According to ωB97M-V//ωB97X-D3(BJ), the reaction SnCl4(NH3)(g) + e⁻ → SnCl4⁻(g) + NH3(g) (remark: not checked against measurements) has a 0 K thermochemical threshold energy of -1.82 eV. According to RPBE//r2SCAN+rVV10, the etch step (*GeH)(*Si)2SiF + HF(g) + H2O(g) → (*Si)2SiF2 + *GeH2 + H2O(g) (HF breaking the Si-Ge dimer bond, with H2O as the proton's relay) on Si0.5Ge0.5(100)-(2×1), with one H on each dimer atom (at the Si that starts bonded to F at 1.62, Si at 2.35, Si at 2.36 and Ge at 2.46 Å, whose 2.46 Å bond breaks, 1.22 nm² cell) (remark: r2SCAN+rVV10 missed its lab check on barriers; one random arrangement of the alloy) has an activation energy Ea with respect to the adsorbed reactant state of 1.08 eV, a transition-state energy minus the sum of the isolated reactant energies of 0.74 eV, an activation energy of the reverse reaction starting from the adsorbed products of 1.63 eV and an overall barrier height (greatest energy of any state above any preceding one, desorption steps included) of 1.22 eV. At the r2SCAN+rVV10//rev-vdW-DF2 level, *C2H4 → *CH2CH + *H on CH*-precovered Ru(0001), 9.8 CH* nm⁻² (1.02 nm² surface supercell) (remark: the same calculation in rev-vdW-DF2 missed its lab check on clean surfaces' barriers; any barrier to entering the layer is left out) shows a transition-state energy referenced to the vapor-phase reactant of -0.75 eV. At the LC-ωPBE-D3(BJ)/SMD//B3LYP-D4 level, the Hf–O bond-breaking reaction of Hf(OH)3-OHf(OH)3 (HfO2 cluster model) in water with NH2OH as the O-nucleophile (3 additional explicit H₂O, etchant at 1 mol L⁻¹, path starting with binding of the new group at the metal center) (remark: this method missed its lab check; the change with temperature is unreliable; the metal has fewer neighbors than in many solids, so may react far more easily than its film; the metal may hold too few waters; ωB97M-V's barriers on metals are below measured ones; forms with a further bridge, which can be much lower, were left out) shows a log10 of the Eyring rate constant per bond (s⁻¹) at 80 °C and 1 M etchant of 1.6. At the r2SCAN ΔSCF on HSE06 geometries level, an O atom (bonded to 2 Al at 1.69 to 1.73 Å with an angle of 120°; 4.9 Å into the amorphous Al2O3 from the interface at the Ga face (0001) of Al0.25Ga0.75N) in a stack of Al2O3/Al0.25Ga0.75N(0001) (remark: atoms' shifts narrowly missed their lab check; one small model of the interface; the glass has partly ordered) shows an O 1s XPS peak shift towards higher binding energy from the average position inside the amorphous Al2O3 of -1.34 eV. According to r2SCAN+rVV10, one Au atom on free-standing graphene with a single C vacancy under 6% biaxial tensile strain (where the atom settles on the sheet) has a net atomic charge of Au from Bader analysis of 0.36 e, an Au magnetic moment (Hirshfeld) of 0.34 Bohr magnetons, a total magnetic moment of 1 Bohr magnetons and a minimum Au–C separation of 1.99 angstrom. According to transition-state theory with Eckart tunneling on PW6B95-D3(BJ)//ωB97X-D3(BJ), the metathesis reaction MoF6 + SiCl4 → MoClF5 + SiCl3F in the gas phase (remark: not checked against measurements) has a log10 k at 100 °C (high-pressure limit, k in cm³ molecule⁻¹ s⁻¹) of -30.4, a log10 k at 200 °C (high-pressure limit, k in cm³ molecule⁻¹ s⁻¹) of -27.1, a log10 k at 300 °C (high-pressure limit, k in cm³ molecule⁻¹ s⁻¹) of -24.9 and a log10 k at 400 °C (high-pressure limit, k in cm³ molecule⁻¹ s⁻¹) of -23.3. At the PBE0-D3(BJ) on r2SCAN+rVV10 geometries level, the reaction Si-C + NH3 → Si-NH2 + H-C of one molecule with one Si-C bond in a-SiCN:H (21 at.% H, Si46N32C26H28) (one bond chosen for product stability, 1.91 Å long, coordination 2 N + 2 C at the attacked Si and 1 H + 3 Si at the leaving C, angles to the bond at that C 84°, 114°, 122°) (remark: not checked against measurements; the glass is a bond-switching model; this glass's gap and easiest reactions may be those of defects) shows an encounter complex energy relative to the infinitely separated molecule and glass of 0.38 eV. According to detailed balance with unit sticking on RPBE//rev-vdW-DF2, SiH3I adsorbed on the Si-terminated HfSi(210) surface (b < c < a) (remark: the same calculation in rev-vdW-DF2 missed its lab check on binding energies; some starts fell apart, so it may be short-lived) has a desorption rate constant at 200 °C, log10(k/s⁻¹) of 6.8, a desorption rate constant at 300 °C, log10(k/s⁻¹) of 8.5 and a desorption rate constant at 400 °C, log10(k/s⁻¹) of 9.6. At the RPBE//rev-vdW-DF2 level, the reaction Rh(acac)(CO)2* + O* → Rh(CH3C(O)CHC(CH2)O)(CO)2* + OH* on Rh(111) (acac: acetylacetonate) (remark: the barrier may be too low, as DFT didn't follow the whole path) shows a ΔE‡ from the separately adsorbed reactants of 0.96 eV. According to r2SCAN+rVV10, atomic F on hydroxylated monoclinic HfO2(001) bearing 7.6 bridging OH per square nanometre (adsorbate density 0.95 nm^-2) (remark: a bond of the surface opens) has a shortest F(adsorbate)-Hf(surface) bond length of 2.10 angstrom. At the RPBE//rev-vdW-DF2 level, atomic H adsorbed on Al-terminated RuAl(100) precovered with 5.6 CH3 per nm² (1.07 nm² cell) (remark: the same calculation in rev-vdW-DF2 missed its lab check on clean surfaces) shows a formation energy with H2(g) as the reference state of -0.09 eV and a shift in adsorption energy vs. the clean surface (positive if weaker) of 0.07 eV. At the r²SCAN level, LuPt (Pnma) (r2SCAN structure, axes b < c < a) shows a ballistic-limit conductance per cross-sectional area, current crossing the (001) plane of 0.400 ×10¹⁵ S/m², a ballistic-limit conductance per cross-sectional area, current crossing the (100) plane of 0.504 ×10¹⁵ S/m², a ballistic-limit conductance per cross-sectional area, current crossing the (010) plane of 0.581 ×10¹⁵ S/m², a ballistic-limit conductance per cross-sectional area, current crossing the (110) plane of 0.558 ×10¹⁵ S/m², a ballistic-limit conductance per cross-sectional area, current crossing the (101) plane of 0.433 ×10¹⁵ S/m² and a ballistic-limit conductance per cross-sectional area, current crossing the (011) plane of 0.500 ×10¹⁵ S/m². At the r2SCAN on HSE06 geometries level, substitutional F (F_{C}) in carbon (Fd-3m, no. 227) (charge 0, spin 3/2, about C3v symmetry, nucleus: C with 4 C at 1.47 to 1.55 Å, 1.47 Å from the atom with the most spin, mean of 3 alike) (remark: a state with opposed spins is lower; not HSE06's ground state; in a test radical the isotropic part was over 25% off the all-electron value) shows an isotropic ¹³C hyperfine coupling constant of -11.0 MHz and a ¹³C anisotropic hyperfine parameter b (A∥ = a + 2b) of 0.52 MHz. According to scalar-relativistic r2SCAN, an isolated pair of neutral P and Pb atoms (lowest electronic state found, the interaction energy over the bare nuclei's repulsion) (remark: not checked against measurements; lacks spin-orbit coupling, which matters here) has a Coulomb screening function at an internuclear distance of 1 Å of 0.00827, a Coulomb screening function at an internuclear distance of 1.1 Å of 0.00588, a Coulomb screening function at an internuclear distance of 1.2 Å of 0.00421, a Coulomb screening function at an internuclear distance of 1.3 Å of 0.00299, a Coulomb screening function at an internuclear distance of 1.4 Å of 0.00208 and a Coulomb screening function at an internuclear distance of 1.5 Å of 0.00140. According to ωB97X-D3(BJ), the vapor-phase conversion of Ni(CO)3 into Ni(SiH3)2(CO)3 via Si2H6 oxidative addition has a q_Hirshfeld(Ni) in the first reactant of -0.04 e, a bond length r(Si–Si) for the reacting bond of reactant 2 of 2.33 angstrom, a Mayer bond order of the reacting Si–Si bond in the second reactant of 0.95 and a Si Hirshfeld charge (reaction site, second reactant) of 0.2 e. At the ωB97M-V//ωB97X-D3(BJ) level, gaseous Ni(CO)(py) (name: carbonyl(pyridine)nickel) (remark: not checked against measurements) shows an adiabatic electron affinity of 0.56 eV. According to LDA on r2SCAN+rVV10 geometries, Sr in place of Hf at the 180° domain wall on (010) in polar orthorhombic (Pca21) HfO2 (with the tetragonal pattern kept and the polar layers in register, charge -2, defect at (0, 0, 0) of the non-polar parent's cell, one defect per 53 Å² of wall) (remark: not checked against measurements; the wall slides freely from some places; uncorrected for its images' field, which can attract the wall) has an Eb to the domain wall (positive if attractive) of 0.262 eV. According to r2SCAN+rVV10, a surface O atom (bonded to Si, and to Mg of the adsorbate; accepting an H bond from N; level with the adsorbate-free surface's top heavy atom; one of 2 alike) beside reacted bis(N,N'-diisopropylacetamidinato)magnesium (turned into C16H36MgN4 (with H2 from the slab, on O)) on α-cristobalite SiO2 (101) with silanol number αOH = 4.9 nm⁻² (single silanols) (0.61 nm⁻² coverage) (remark: other products may be lower) has an O-Si bond distance of 1.58 angstrom, an oxygen–magnesium bond distance to the adsorbate of 1.91 angstrom and an accepted H-bond length (H···acceptor, N donor) of 1.63 angstrom. According to r2SCAN+rVV10, the reaction GeH4(g) → GeH3* + H* (dissociative adsorption; GeH3 goes to the Sn atom and H to the Ge atom) at neighbouring atoms of two dimers in one row (bare Ge and bare Sn) on 2×1 reconstruction of the clean Ge(001) surface (surface cell area 2.56 nm²) has a TS distance between the Ge and Sn atoms that become bonded of 3.10 angstrom, a TS distance between the H and Ge atoms that become bonded of 1.74 angstrom, a TS bond length of the Ge–H bond that is cleaved of 1.83 angstrom and a νi(TS), lower bound of 326 cm^-1. At the HSE06 on r2SCAN geometries level, an In atom (bonded to 6 O; 2.64 Å from the defect) at an O vacancy holding two H (charge +2; as one H on metal and a hydroxyl; the missing O was bonded to 2 In, 1 Ga and 1 Zn; nearest metals Ga at 1.7 Å, Zn at 2.0 Å, In at 2.6 Å, In at 2.9 Å and Ga at 3.1 Å) in amorphous InGaZnO4 with a low mass density of 5.53 g cm⁻³ (remark: such values missed their lab check, which had only other elements; a learned potential made the glass) shows a ¹¹⁵In nuclear quadrupole coupling constant (C_Q) of -479 MHz. At the B2GP-PLYP-D3(BJ)//ωB97X-D3(BJ) level, the gas-phase dissociation CuH(dmap) → CuH + dmap (dmap: 1-dimethylamino-2-propoxo) (remark: not checked against measurements) shows a BDE at 0 K of 2.33 eV. At the r²SCAN level, N interstitial at the perfect screw (0°) dislocation in silicon (Fd-3m, no. 227) (Burgers vector 1/2⟨110⟩, line along ⟨110⟩, core structure: glide set, reconstructed with a double period, one defect per 15.4 Å of line) shows a nearest-neighbour distance of N in the bulk, charge state 0 of 1.72 angstrom, a net charge on the nitrogen atom from Löwdin population analysis, for the bulk defect with total charge 0 of -0.94 e, a Hirshfeld magnetic moment of N in the bulk in charge state 0 of 0.04 Bohr magnetons and a defect-induced volume change upon relaxation in the bulk, charge 0 of 4.6 Å3. According to rev-vdW-DF2, cyclo[C(CH2CH3)(SiH2)CHCHCHCH]_ads → cyclo[C(CH2CH3)(SiH)CHCHCHCH]_ads + H_ads at the Ni/Si-terminated NiSi(111) surface (remark: the surface itself rearranges; a lower path, on which other bonds change too, may exist; the barrier may be too low, as DFT didn't follow the whole path) has a silicon-hydrogen distance in the activated complex (bond being broken) of 2.06 angstrom, a rigid-slab imaginary frequency at the first-order saddle point, given as a positive number of 505 cm^-1, a total net Bader charge of the adsorbed species in the TS geometry of -1.80 e and a ZPE correction to the forward barrier of -0.08 eV. According to GGA-PBEsol, B2 Lu3 Ni7 (P63/mmc, no. 194) (r²SCAN geometry) has a ⟨vF⟩ of 3.03 ×10⁵ m/s. According to HSE06-D3(BJ)//r2SCAN+rVV10, a full inhibitor layer of benzoic acid (bound by PhCOOH + OH* → C7H5O2* + H2O) on amorphous Al2O3 with 7.2×10¹⁴ OH/cm² (inhibitor coverage 4.5 nm⁻² (molecules), 1.11 nm² cell) (remark: r2SCAN+rVV10 missed its lab check on layers' densities and losses; one patch of a glass that a learned potential made; the slab has a lower form) has a mean reaction energy per molecule of -0.73 eV and a reaction energy for returning the most weakly bound molecule to the layer of -0.73 eV. According to ωB97M-V//ωB97X-D3(BJ), the gas-phase DI channel e⁻ + PdOCl → 2e⁻ + PdO⁺ + Cl (remark: not checked against measurements) has a 0 K thermochemical threshold energy of 11.75 eV. At the RPBE level, interstitial Si in Rh2Si (Pnma) (remark: the same calculation in r2SCAN missed its lab check on diffusion in compounds) shows a defect formation energy plus migration barrier along the c axis, stoichiometric crystal at 300 °C of 4.61 eV. According to optB88-vdW//rev-vdW-DF2, SiH3OC(CH3)(CHC(CH3)(O)) adsorbed on Co(0001) (remark: the same calculation in rev-vdW-DF2 missed its lab check on binding energies; a lower, chelated state may have been missed; some starts fell apart, so it may be short-lived) has a harmonic-oscillator adsorption free energy at 10 Pa, 200 °C of 0.24 eV, a harmonic-oscillator adsorption free energy at 10 Pa, 300 °C of 0.50 eV and a harmonic-oscillator adsorption free energy at 10 Pa, 400 °C of 0.76 eV. At the r²SCAN level, oxygen interstitial near the heterointerface of an amorphous Al2O3 film on amorphous InGaZn4O7 (amorphous Al2O3 layer, 2.3 Å away from interface 2, bonded to 3 aluminum atom(s) when the charge is 0 and 3 when it is -2) (remark: one site in one model; a metastable level in HSE06; the defect moves or rebonds away from this site; not converged with the cell's size; the same calculation in HSE06 missed its lab check) shows a trap energy ET − EV for the 0/-1 transition, with respect to the a-InGaZn4O7 valence band of 0.74 eV and a trap energy ET − EV for the -1/-2 transition, with respect to the a-InGaZn4O7 valence band of 0.61 eV. According to r2SCAN+rVV10, vacancy-compensated Sr-doped Hf0.5Zr0.5O2 (monoclinic, P21/c) with 3.12% Sr on cation sites and 1.56% vacancies on O sites (on a (111) polar-phase template at 0% epitaxial strain, in its own energetically favored orientation, one Zr16Hf15SrO63 quasirandom configuration) (remark: the monoclinic phase is strongly distorted) has a density (ρ) of 7.671 g cm⁻³ and an effective polar phonon frequency of 247 cm^-1. According to r²SCAN, an O atom (bonded to 4 In; 2.62 Å from the defect) at an O vacancy (charge +2; the missing O was bonded to 3 In and 1 Zn; nearest metals In at 2.2 Å, In at 2.6 Å, Zn at 2.7 Å, In at 2.7 Å and In at 3.3 Å) in amorphous phase of In-Ga-Zn-O with 2:1:1 cation stoichiometry (remark: such values missed their lab check; a learned potential made the glass; includes a lasting rearrangement of the glass) has a ¹⁷O quadrupolar coupling constant C_Q of 3.00 MHz and an EFG tensor asymmetry of 0.88.